* SiHClBr + H⁻ channel of DEA to gaseous SiH2ClBr: PBE0-D3(BJ)//ωB97X-D3(BJ) (remark: not checked against measurements) thermochemical onset at 0 K 3.04 eV
* MoClBr + O⁻ channel of DEA to gaseous MoOClBr: CCSD(T)//ωB97X-D3(BJ) (remark: not checked against measurements; some of this molecule's thresholds have a large triples correction) thermochemical onset at 0 K 5.39 eV
* gas-phase dissociative ionization e⁻ + i-C4H10 → iBu + H⁺ + 2 e⁻, parent molecule: isobutane: r²SCAN-D4//ωB97X-D3(BJ) thermochemical onset at 0 K 17.69 eV
* production of NCO⁻ plus In(NCO) by dissociative attachment of a free electron to vapor-phase In(NCO)2: PBE0-D3(BJ)//ωB97X-D3(BJ) (remark: not checked against measurements) thermochemical onset at 0 K -1.65 eV